At the PBEsol on HSE06 geometries level, Ir on Si's site in alpha-quartz SiO2 (P3221) (charge -3, spin 1, about C1 symmetry) (remark: the ground state is unsure) shows a total spin population on the Ir atoms of 1.35 electrons, a total spin population on the O atoms of 0.62 electrons and a total spin population on the Si atoms of 0.03 electrons.
At the PBEsol on HSE06 geometries level, Ir on Si's site in diamond cubic Si (Fd-3m) (charge 0, spin 1/2, about C3v symmetry) shows a total spin population on the Ir atoms of 0.16 electrons and a total spin population on the Si atoms of 0.84 electrons.